Calculated properties

Task: estimate the r²SCANh result for cubic CaMgSn [F-43m, cubic].
Answer: calculated direct gap E_g^dir 1.98 eV and theoretical density 3.35 g/cm³

Q: What does r²SCAN+D4 give for rhombohedral B3O3F3 [R3, rhombohedral]?
A: The calculated direct gap E_g^dir is 8.18 eV.

Task: estimate the HSE06 hybrid DFT result for monoclinic Pb2TeO2F4 [C2/m, monoclinic].
Answer: calculated direct gap E_g^dir 3.96 eV

Q: What does HSEsol give for tetragonal Li4GeSe4 [I-42m, tetragonal]?
A: The calculated direct gap E_g^dir is 3.28 eV and the theoretical density is 3.35 g/cm³.

Task: estimate the HSEsol result for Cs2TiCl6 [Fm-3m].
Answer: calculated direct gap E_g^dir 3.66 eV, theoretical density 3.25 g/cm³ and signed distance to the hull of all other phases (positive above) -68 meV atom⁻¹
Experiment gives Cs2TiCl6 (Fm-3m) a density of 3.28 g/cm³ (298 K).

Q: What does r2SCAN meta-GGA give for monoclinic Y2Be2O5 [Cc, monoclinic]?
A: The calculated direct gap E_g^dir is 5.53 eV.

Task: estimate the HSE06 hybrid DFT result for Rb3AgAu2Bi2 [C2/m].
Answer: calculated direct gap E_g^dir 1.47 eV

Task: estimate the r²SCAN+U result for Ba2MnO3 [C2/c].
Answer: calculated direct gap E_g^dir 2.78 eV

Q: What does HSE06 hybrid DFT give for monoclinic Rb2BiInF6 [C2/m, monoclinic]?
A: The calculated direct gap E_g^dir is 1.89 eV.

Q: What does HSE06 hybrid DFT give for rhombohedral CaS2O6 [R-3m, rhombohedral]?
A: The calculated direct gap E_g^dir is 7.29 eV, the theoretical density is 2.11 g/cm³ and the signed distance to the hull of all other phases (positive above) is 44 meV atom⁻¹.

Q: What does HSE06 hybrid DFT give for hexagonal radium carbonate [P63mc, hexagonal]?
A: The calculated direct gap E_g^dir is 5.82 eV and the theoretical density is 5.72 g/cm³.

Q: What does DFT (PBEsol) give for B3 magnesium selenide?
A: The calculated direct gap E_g^dir is 2.52 eV.
Experimentally, it has a band gap of 4.0 eV (zincblende).

Q: What does HSE06 hybrid DFT give for half-Heusler LiCdSb?
A: The calculated direct gap E_g^dir is 0.69 eV.

Q: What does HSE06 hybrid DFT give for orthorhombic germylsodium [Pnma, orthorhombic]?
A: The calculated direct gap E_g^dir is 2.95 eV.

Q: What does HSE06 hybrid DFT give for Li5OCl3 [P4/mmm]?
A: The calculated direct gap E_g^dir is 6.86 eV.

Task: estimate the HSEsol result for LiBF4 [I-42m].
Answer: calculated direct gap E_g^dir 11.25 eV, theoretical density 2.36 g/cm³ and signed distance to the hull of all other phases (positive above) 37 meV atom⁻¹
In the lab, LiBF4 (P3121) shows a density of 1.967 g/cm³.

Task: estimate the HSE06 hybrid DFT result for orthorhombic barium hexafluorozirconate [Cmme, orthorhombic].
Answer: calculated direct gap E_g^dir 8.77 eV

Q: What does DFT (PBE) give for orthorhombic K2HfSe3 [Cmcm, orthorhombic]?
A: The calculated direct gap E_g^dir is 1.41 eV.

Q: What does HSE06 hybrid DFT give for vacancy-ordered double perovskite Cs2HfBr6 [Fm-3m]?
A: The calculated direct gap E_g^dir is 4.40 eV and the calculated E_gap with SO coupling is 4.24 eV.

Q: What does HSE06 hybrid DFT give for tetragonal KMnAs [P4/nmm, tetragonal]?
A: The calculated direct gap E_g^dir is 1.87 eV.

Q: What does HSE06 hybrid DFT give for monoclinic Ag2PdBr6 [C2, monoclinic]?
A: The calculated direct gap E_g^dir is 0.82 eV.

Q: What does r²SCAN+U give for Li4CoRuO6 [C2]?
A: The calculated direct gap E_g^dir is 1.58 eV.

Task: estimate the HSE06 hybrid DFT result for cubic CsK2As [Fm-3m, cubic].
Answer: calculated direct gap E_g^dir 1.46 eV, theoretical density 3.29 g/cm³ and signed distance to the hull of all other phases (positive above) 14 meV atom⁻¹

Q: What does HSEsol give for half-Heusler NaMgP?
A: The calculated direct gap E_g^dir is 2.37 eV, the theoretical density is 2.09 g/cm³ and the signed distance to the hull of all other phases (positive above) is 96 meV atom⁻¹.

Q: What does r²SCAN+rVV10 give for KCaCl3 [Pm-3m]?
A: The calculated direct gap E_g^dir is 5.75 eV.

Q: What does DFT (PBE) give for orthorhombic lithium hexaboride [Cmmm, orthorhombic]?
A: The calculated direct gap E_g^dir is 2.06 eV.

Task: estimate the HSE06 hybrid DFT result for monoclinic NaBe2F5 [Cm, monoclinic].
Answer: calculated direct gap E_g^dir 8.95 eV

Q: What does r2SCAN meta-GGA give for Pr2CoCrO6 [P21/c] (remark: 4f levels left out)?
A: The calculated direct gap E_g^dir is 1.19 eV.

Q: What does HSE06 hybrid DFT give for cubic RbAlF3 [Fm-3m, cubic]?
A: The calculated direct gap E_g^dir is 4.85 eV.

Task: estimate the HSE06 hybrid DFT result for rhombohedral LaAu3I6 [R-3, rhombohedral].
Answer: calculated direct gap E_g^dir 3.35 eV

Task: estimate the HSE06 hybrid DFT result for rhombohedral AgBiSe2 [R-3m].
Answer: calculated direct gap E_g^dir 1.44 eV and theoretical density 7.91 g/cm³
Measurements on AgBiSe2 (P-3m1) find a density of 7.95 g/cm³ (300 K, X-ray density).

Q: What does HSE06 hybrid DFT give for Ag2Mg2TeO6 [C2/m]?
A: The calculated direct gap E_g^dir is 2.83 eV.